Computed values

Fr₂AmF₈ [I4/mmm] by DFT (r2SCAN) -> average Fr Bader charge 0.98 e, average Am Bader charge 2.92 e, average F Bader charge -0.61 e